DFT results

Calculations on the gas-phase oxidative addition of CH₃OH to Pt(CH₃)₂(CO) to form PtH(CH₃O)(CH₃)₂(CO) with ωB97X-D3(BJ) (remark: a species has a lower, rearranged form; the path may end in a higher isomer of the product) yield a product O-H distance for the bond that was broken of 3.37 Å, a Mayer bond order of the broken O-H bond in the product of 0.06, a r_Pt–O (new bond, product geometry) of 1.99 Å, a Pt-O Mayer BO (bond formed, product) of 0.69, a r_Pt–H (new bond, product geometry) of 1.53 Å and a Pt-H Mayer BO (bond formed, product) of 0.84.